Computed values

crystal & symmetry & method & electronic mean free path ℓ at T = 300 K [nm] \\
\hline
Ti$_5$Si$_2$C$_3$ MAX phase & - & phonons alone in PBEsol, at 300 K & 11.9 \\
sodium calcium zirconium nitride NaCa$_3$Zr$_4$N$_8$ & R-3m, no. 166 & phonons alone in PBEsol, at 300 K & 5.0 \\